Crystal & Symmetry & System & Method & Effective mass of electrons [mₑ] & measured \\
\hline
Ga4As3P & Cm & -1% biaxial strain in the (001) plane & PBE+D3+SOC & 0.13 & GaP0.25As0.75 (alloy, F-43m): electron mass 0.15 m_e (5.7e+18 carriers per cm³, 300 K, n-type, reflectivity and Faraday rotation) \\